Formula; Space group; Theory; Density of states within about 0.2 eV of the Fermi level [states/eV per atom]; Spin polarisation near the Fermi level [%]; Largest spin moment on one atom [μB]
Cu5NiPt2; R3m, rhombohedral; r2SCAN meta-GGA; 0.474; -30.03; 0.898